DFT results

crystal & symmetry & functional & remark & result \\
\hline
tetragonal Nb$_2$MoZn & #123 & HSEsol & - & lowest optical phonon at the zone centre (negative if imaginary) 140.6 cm⁻¹ \\
orthorhombic Hg$_4$S$_3$Te & #31 & HSE06 & doubtful: the gap is so narrow that the bands may be inverted & hole mass (harmonic mean over directions) 0.086 m_e \\
TiMoVCrC2 & P4mm & r2SCAN & - & volume 11.1 Å³/atom \\
In3AlBi4 & Pm, no. 6 & PBEsol & - & bulk modulus 37 GPa \\